Computed values

HSE06 on r2SCAN+rVV10 geometries predicts that a perovskite cell of 8 SrHfO₃ units with 2 of its strontium atoms replaced by calcium (one quasi-random cell, stress-free) (remark: not checked against measurements) has a ΔE_f w.r.t. 0.75 SrHfO₃ + 0.25 CaHfO₃ (both perovskite) of 37.8 meV per formula unit.